Compound  Symmetry  System  Theory  Result
Cd2Sn2Hg4Te7S  I4/mmm, No. 139  -  DFT (PBEsol)  electronic DOS in a window of about ±0.4 eV centered on the Fermi energy 0.353 states/eV per atom
GaBSb2  P3m1, No. 156  point defect V_B^{0} (site 1 of 2), 32 atoms per supercell  DFT (PBE)  electronic DOS in a window of about ±0.4 eV centered on the Fermi energy 0.155 states/eV per atom
chromium mononitride  I4/mmm, No. 139  point defect C_N, 1/16 substitution  DFT (PBEsol)  electronic DOS in a window of about ±0.4 eV centered on the Fermi energy 0.662 states/eV per atom; spin polarization around the Fermi energy -1.14 %; cell spin magnetic moment 2.3 μ_B; highest spin moment of any atom 1.870 μ_B
MnFe6Co  P4/mmm, No. 123  point defect Cu_Co, 1/4 substitution  DFT (PBE)  electronic DOS in a window of about ±0.4 eV centered on the Fermi energy 0.969 states/eV per atom; spin polarization around the Fermi energy 19.69 %; cell spin magnetic moment 62.11 μ_B; highest spin moment of any atom 2.384 μ_B
TiAl2  Cmmm, No. 65  -  DFT-LDA  electronic DOS in a window of about ±0.4 eV centered on the Fermi energy 0.491 states/eV per atom
TaMoN2  P63/mmc  -  DFT-LDA  electronic DOS in a window of about ±0.4 eV centered on the Fermi energy 0.290 states/eV per atom
TiNb7N8  Pmm2, No. 25  point defect Ta_Nb (site 5 of 5), 14.3% Ta substitution  SCAN  electronic DOS in a window of about ±0.4 eV centered on the Fermi energy 0.262 states/eV per atom
HfMoN2  P-6m2, No. 187  point defect O_N, 1/18 substitution  DFT (PBEsol)  electronic DOS in a window of about ±0.4 eV centered on the Fermi energy 0.316 states/eV per atom
Ti2SiGe  Pmmm  neutral Si vacancy, 32-atom cell  DFT (PBE)  electronic DOS in a window of about ±0.4 eV centered on the Fermi energy 0.741 states/eV per atom
Ta3Mn3Sb2  Pmm2  -  DFT (PBE)  electronic DOS in a window of about ±0.4 eV centered on the Fermi energy 0.752 states/eV per atom; spin polarization around the Fermi energy 15.14 %; highest spin moment of any atom 2.381 μ_B
Sn2Pt2S2SbSe5  Cm, No. 8  well-separated dopants  PBE+D3(BJ)  electronic DOS in a window of about ±0.4 eV centered on the Fermi energy 0.289 states/eV per atom; binding energy Eb of the defect pair (negative for attraction) 0.662 eV
TaWO4  Cmmm, No. 65  point defect W_Ta^{0}, 24 atoms per supercell  LAK  electronic DOS in a window of about ±0.4 eV centered on the Fermi energy 0.277 states/eV per atom